Calculated properties

| formula | space group | functional | result |
|---|---|---|---|
| Ti3Si2 | P63mc | DFT (LDA) | bulk modulus B0 158 GPa |
| Hf3BN | Pnma | DFT-r2SCAN | volume per atom 14.4 Å3/atom |
| orthorhombic HgCd₂SeS₂ | #36 | DD-r2SCANH with spin-orbit coupling | minimum direct energy gap less the fundamental gap with the dielectric-dependent hybrid DD-r²SCANH 0.00 eV |
| Li3Nb2WO6 | P-1 | DFT-r2SCAN | ρ_calc 7.12 g/cm³; formation energy ΔEcp relative to the most competing phases 89 meV atom⁻¹; energy of cohesion 5.94 eV per atom |